Simulation summary

When CF<sub>2</sub> adsorbed at the bare TiN(111) surface terminated by Ti atoms (adsorbed as the whole molecule, 1.08 per square nanometre) is calculated with r²SCAN+rVV10 (remark: the slab's magnetism is unchecked; the slab's magnetism is probably much exaggerated; at best metastable, as a reacted form is lower in r2SCAN+rVV10), the shortest bond from adsorbate C to surface Ti is 2.07 Å, the shortest bond from adsorbate F to surface Ti is 2.16 Å and the largest change in C-F bond length on adsorption is 0.142 Å.